formula  space group  case  functional  remark  total spin magnetic moment of the cell [μ_B]  highest spin magnetic moment among all atomic sites [μ_B]
Ga4Te2SeS  P3m1  Ge substituting for Ga (site 1 of 4), 1 in 16  r2SCAN+D3(BJ)  doubtful: the moment doesn't fit the electron count, so bands are partly filled on this k-mesh  0.556  0.084
sulphotsumoite (Bi3Te2S)  -  neutral S-on-Bi antisite defect (next to 3 S), 36-atom cell  PBE+D3(BJ)  doubtful  0.224  0.019
Sr2ZrTiO6  I4/m  N substituting for O (6-fold site), 4.17% N  LDA+U  -  1  0.530
TiSnS4 (titanium tin sulfide)  P-3m1  Br atom occupying a S lattice site (next to 3 Ti), under -1.2% of biaxial strain in the (0001) plane, 1 in 16  LDA  doubtful  0.000  0.000
AlInGaPSb2  P21  Ni atom occupying a Ga lattice site, 1 in 4  r2SCAN  doubtful: the moment doesn't fit the electron count, so bands are partly filled on this k-mesh  1.554  0.776
SrZrNb2O8  C2  As substituting for O (site 1 of 4), 6.25% As  PBE  -  1  0.291
ordered Mg0.25Zn0.75S  P3m1  As atom occupying a S lattice site (site 2 of 4), 6.25% As  r2SCAN+D3(BJ)  doubtful: the moment doesn't fit the electron count, so bands are partly filled on this k-mesh  0.778  0.223
Zn4Si3GeN8  P1  neutral vacancy on the N sublattice (site 2 of 8), 32-atom cell  LDA  -  0.998  0.272
Sc2InGaO6  Cm  F substituting for O (next to 1 Ga), 1 in 18  r2SCAN+D3(BJ)  -  1  0.172
In3GaSe3S  P3m1  Sb substituting for Se (site 2 of 3), under -1.5% of biaxial strain in the (0001) plane (on the ordered crystal's own axes), 16.7% Sb  r2SCAN+D3(BJ)  doubtful  0.290  0.100
ScCu2InO4 (scandium copper indium oxide)  P-3m1  neutral Cu-on-In antisite defect, under -1% of biaxial strain in the (0001) plane, 32-atom cell  PBEsol  -  2  0.766
NiO (nickel oxide)  R-3m  neutral vacancy on the O sublattice, 28-atom cell  PBEsol  -  0.000  1.263
ordered In0.4Al0.6As  Cm  neutral vacancy on the In sublattice, 30-atom cell  PBEsol+D3(BJ)  doubtful  0.423  0.115
rock-salt PbSe  Fm-3m  neutral Se-on-Pb antisite, 32-atom cell  PBE  -  0.004  0.001
GaAl3B2N6  Cm  neutral N vacancy (site 6 of 6), 36-atom cell  LDA  -  0.955  0.306
YLuO3 (yttrium lutetium oxide)  P-3m1  Sr atom occupying a Lu lattice site, 1 in 6  revPBE  doubtful: a missing or small moment may come from starting with too little spin, or none  0.000  0.000